Zr substituting for Al complexed with the N self-interstitial in AlN (aluminum nitride) (charge -1, spin 1/2, about C1 symmetry, nucleus: Al with 4 N at 1.78 to 1.92 Å, 1.78 Å from the atom with the most spin) was studied in DD-PBE0 on HSE06 geometries (remark: this charge is never the stable one; the isotropic part lacks core polarization), where its a_iso(²⁷Al) equals -10.9 MHz and its axial part b of the aluminum-27 hyperfine interaction (A∥ = A_iso + 2b) equals 1.20 MHz. Within r²SCAN on HSE06 geometries, Sc on Al's site in α-Al2O3 [R-3c] (charge -1, spin 1/2, about C1 symmetry, nucleus: Al with 6 O at 1.84 to 2.00 Å, 2.85 Å from the atom with the most spin) (remark: the isotropic part lacks core polarization) is found to have an a_iso(²⁷Al) of 15.0 MHz and an axial part b of the aluminum-27 hyperfine interaction (A∥ = A_iso + 2b) of 0.51 MHz.